Simulation summary

## Ni1 Y4 Zn1 [F-43m]
r2SCAN results
abs. cross section per particle volume (small sphere in water, 400–700 nm): 17 μm²/μm³
abs. cross section per particle volume (small sphere in water, 700–1350 nm): 5.7 μm²/μm³

## Mg2IrBi [P4/mmm]
r2SCAN results
incompressibility: 65 GPa